## Pb1 Po1 in Fm-3m, cubic, neutral Po antisite on the Pb site, 32 atoms/cell
TPSS results
calculated gap between the highest occupied and lowest unoccupied levels: 0.000 eV

## beta-ZnP2 in P21/c, Pd substituting for P (site 4 of 4), 6.25% Pd
DFT-LDA results
calculated gap between the highest occupied and lowest unoccupied levels: 0.000 eV

## TaMo2 in P4/mmm, (110) surface, 4.5 Å film
HSE results
D(E) averaged from about 0.2 eV below to about 0.2 eV above EF: 0.858 states/eV per atom

## Ag2 Fe1 S4 Sn1 in Pmn2_1, orthorhombic
PET-OMat-S (machine-learned potential) results
remark: not the ground state
enthalpy of formation: -0.26 eV/atom
expt.: Ag2 Fe1 S4 Sn1 (phase not stated): formation enthalpy = -330.18 kJ/mol (298 K, from EMF temperature dependence, 298-411 K)

## Li7 Mn5 O12 in P2/m, monoclinic
r²SCAN results
D(E) averaged from about 0.4 eV below to about 0.4 eV above EF: 0.036 states/eV per atom
spin polarisation in the vicinity of the Fermi level: 51.04 %
largest single-site spin moment (m_max): 3.432 Bohr magnetons

## As3 Ga4 In4 Sb5 in P1, triclinic, neutral missing Ga atom (site 2 of 4), 32 atoms/cell
r²SCAN results
average nearest-neighbor outward relaxation at the defect site: -0.221 angstrom
largest displacement magnitude among host-lattice atoms: 0.342 angstrom

## Al3 As2 Ga1 P2 in Amm2, orthorhombic
LC-ωPBE results
V/N: 20.9 Å³/atom

## TaMnIrRh in I-4m2
r²SCAN results
remark: doubtful: it relaxed to a cell whose proportions differ from the given one's by over 8%
D(E) averaged from about 0.4 eV below to about 0.4 eV above EF: 0.476 states/eV per atom
largest single-site spin moment (m_max): 4.045 Bohr magnetons

## (0 1 0)-oriented Ga2 In3 P3 Sb2 surface in Cm, monoclinic, 6.3 Å thin film
PET-OMat-S (machine-learned potential) results
surface energy per unit area: 0.47 J/m2

## cubic perovskite BaMoO3 in Pm-3m, cubic, K-for-Ba substitution, doped with 12.5% potassium
HSE results
remark: doubtful
D(E) averaged from about 0.4 eV below to about 0.4 eV above EF: 0.283 states/eV per atom

## Hf2Si in I4/mcm
DFT-LDA results
D(E) averaged from about 0.4 eV below to about 0.4 eV above EF: 0.479 states/eV per atom

## (10-10)-oriented As2 La2 Rh1 surface in P6_3/mmc, hexagonal, 11.0 Å thin film
r²SCAN results
calculated band gap: 0.00 eV

## HfW3N2 in P4mm, F substituting for N (next to 4 Hf and 2 W), 1 in 8
GGA-PBEsol results
energy of substitution: 1.23 eV

## (1 1 0)-oriented Hf1 Mo1 Ni1 Ti1 surface in P4mm, tetragonal, 4.5 Å thin film
HSE results
WF: 4.15 eV

## Li7TaO6 in R3, S substituting for O (6-fold site), 1 in 24
r²SCAN results
calculated widest DOS gap near the Fermi level EF: 4.169 eV
calculated gap between the highest occupied and lowest unoccupied levels: 4.169 eV

## Co2 Ge1 Hf1 Si1 in Cmcm, orthorhombic
optB88-vdW results
D(E) averaged from about 0.4 eV below to about 0.4 eV above EF: 0.623 states/eV per atom